Simulation summary

Formula; Space group; System; Method; Remark; Result
orthorhombic hafnia; #29; titanium substitutional on hafnium, charge -2, spin 1, about C1 symmetry, nucleus: Hf with 7 O at 2.06 to 2.23 Å, 3.38 Å from the atom with the most spin; DD-PBE0 on HSE06 geometries; the electron may be partly the host's own; N↑ − N↓ in the atom's Voronoi cell 0.010 electrons
4H-silicon carbide; -; beryllium substitutional on carbon, 4H polytype, charge +1, spin 3/2, on the quasi-cubic site of C, about C3v symmetry, nucleus: Si with 4 C at 1.87 to 1.90 Å, 4.76 Å from the atom with the most spin, mean of 3 alike; DD-PBE0 on HSE06 geometries; "this charge is never the stable one; the isotropic part lacks core polarization"; "²⁹Si Fermi contact term -4.90 MHz; anisotropic ²⁹Si hyperfine constant b (A∥ = a + 2b) -1.14 MHz"